Within r2SCAN on HSE06 geometries, substitutional Mn on the Si site in zinc blende SiGe in F-43m (an ordered alloy, charge -1, spin 2, about Cs symmetry, nucleus: Ge with 3 Si at 2.36 to 2.40 Å and 1 Mn at 2.47 Å, 2.47 Å from the atom with the most spin, mean of 2 alike) (remark: may be spin-contaminated; the isotropic part lacks core polarization) is found to have an isotropic ⁷³Ge hyperfine constant of 6.97 MHz and a b(⁷³Ge) (hyperfine tensor with A∥ = a + 2b) of 0.67 MHz.
The H interstitial next to Si on a lattice site in Ge (germanium) (at the measured lattice, charge 0, spin 1/2, about C3v symmetry, nucleus: Ge with 4 Ge at 2.44 to 2.45 Å, 8.41 Å from the atom with the most spin, mean of 3 alike) was studied in PBEsol on HSE06 geometries (remark: this charge is never the stable one; probably depends on the cell's size; the isotropic part lacks core polarization), where its isotropic ⁷³Ge hyperfine constant equals -13.0 MHz and its b(⁷³Ge) (hyperfine tensor with A∥ = a + 2b) equals -0.11 MHz.
Vanadium (V, which isn't a vacancy) on Ge's site in rutile GeO2 in P42/mnm (charge -1, spin 1, about D2h symmetry, nucleus: Ge with 6 O at 1.85 to 1.93 Å, 3.42 Å from the atom with the most spin, mean of 4 alike) was studied in r2SCAN on HSE06 geometries (remark: the isotropic part lacks core polarization), where its isotropic ⁷³Ge hyperfine constant equals -4.77 MHz and its b(⁷³Ge) (hyperfine tensor with A∥ = a + 2b) equals -0.12 MHz.